First-principles data

Crystal & Case & Method & Remark & ⁶⁷Zn quadrupole coupling C_Q (eQV_zz/h) [MHz] \\
\hline
a-InGaZnO4 (low density, 5.53 g/cc) & Zn atom (bonded to 4 O; 3.76 Å from the defect) at an O vacancy holding one H (charge +1; as H on metal; the missing O was bonded to 1 Ga and 3 Zn; nearest metals Ga at 1.9 Å, Zn at 2.1 Å, Zn at 2.7 Å, Zn at 3.3 Å and Zn at 3.4 Å) & HSE06 on r2SCAN geometries & such values missed their lab check; a learned potential made the glass; the sign means little, as η is near 1 & 27.0 \\